formula; case; functional; remark; ¹⁷O quadrupole coupling C_Q (eQV_zz/h) [MHz]; asymmetry parameter of the nuclear quadrupole interaction
a-InGaZnO₄; "O atom (bonded to 2 In, 1 Ga and 1 Zn; 2.54 Å from the defect) at an O vacancy (charge +2; the missing O was bonded to 2 In, 1 Ga and 1 Zn; nearest metals Ga at 2.2 Å, Zn at 2.4 Å, In at 2.4 Å, In at 3.0 Å and Zn at 3.4 Å)"; r²SCAN; "such values missed their lab check; a learned potential made the glass"; 1.52; 0.31